r²SCAN run on hexagonal SrAg3Si2 in P6/mmm finished: density of states within about 0.2 eV of the Fermi energy = 0.462 states/eV per atom, direction-averaged Drude plasma frequency = 5.400 eV, Drude plasma frequency for light polarized in the basal plane = 5.167 eV, bare c-axis plasma frequency ω_p,c = 5.840 eV, direction-averaged resistivity scaling figure of merit (ρ_0λ) = 12.53 10⁻¹⁶ Ω m², resistivity–mean free path product in the basal plane = 12.70 10⁻¹⁶ Ω m²
HSE06 run on rhombohedral NiCu in R-3m finished: density of states within about 0.2 eV of the Fermi energy = 0.449 states/eV per atom, spin polarization around the Fermi energy = -51.33 %, largest atomic spin magnetic moment = 0.956 Bohr magnetons
PBEsol run on orthorhombic Rb3AuI4 in Cmmm finished: relative permittivity ε_r (electronic contribution, averaged over directions) = 3.175, mean long-wavelength refractive index = 1.782
PBEsol run on orthorhombic ordered In0.2Ga0.2Al0.6P in Imm2, +0.5% (001) biaxial strain finished: ε(0) = 11.6
r²SCAN run on orthorhombic CaPtPb2O6 in Cmmm, +3% uniaxial strain parallel to [100] finished: strain energy = 6.869 meV atom⁻¹, axial stress under uniaxial loading (tensile positive) = 5.182 GPa
SCAN run on NbS in P-6m2 finished: theoretical E_gap = 0.00 eV
MS0 run on tetragonal Sr2Zn2BiSbF2 in P4mm finished: ΔH_f = -1.77 eV per atom
HSE06 run on tetragonal YHfCu2 in P4/mmm finished: density of states within about 0.2 eV of the Fermi energy = 0.674 states/eV per atom, Fermi-surface average of v_F = 3.917 10⁵ m/s
r²SCAN run on monoclinic Zn2ScPd2 in C2/m, with the lattice vectors of Mg2ScPd2 finished: lowest optical phonon frequency at Γ (imaginary shown as negative) = 41.13 1/cm
r²SCAN run on NbGaCl6 in R-3 (remark: doubtful) finished: hole conductivity effective mass (directional harmonic mean) = 1.556 m0
PBEsol run on CsK2Al3Bi3H3 in R3 finished: hole conductivity effective mass (directional harmonic mean) = 0.104 m0, Voigt–Reuss–Hill shear modulus = 14.75 GPa, VRH Young's modulus = 36.67 GPa, highest zone-center phonon frequency of the computed cell = 1546 1/cm, CsAlBiH–KAlBiH mixing energy (P3m1 endmembers as reference) = 2.721 meV atom⁻¹, VRH Poisson's ratio = 0.243
PBEsol run on cubic LiTiRuAs in F-43m finished: V/N = 13.3 A^3/atom
PBEsol run on monoclinic Ag2CdGeSeTe3 in Cm, -1% uniaxial strain parallel to [100] (remark: without LO-TO splitting) finished: top zone-centre optical mode = 237 1/cm
SevenNet-l3i5 (machine-learned potential) run on Hf2SiGe3N8 in C2/m finished: Voigt–Reuss–Hill shear modulus = 110.0 GPa, VRH Young's modulus = 276.9 GPa, highest zone-center phonon frequency of the computed cell = 789.8 1/cm, Si3Ge3N8–Hf3Ge3N8 mixing energy (R-3m endmembers as reference) = 90.78 meV atom⁻¹, VRH Poisson's ratio = 0.259, longitudinal wave speed c_L in a polycrystal = 6.648 km s⁻¹
DD-RSH-CAM run on InGa2AlO6 in R-3, -0.75% biaxial strain in the (0001) plane finished: theoretical minimum direct energy gap = 6.429 eV
AM05 run on monoclinic Cu2HgSiSeTe3 in Cm finished: V/N = 26.8 A^3/atom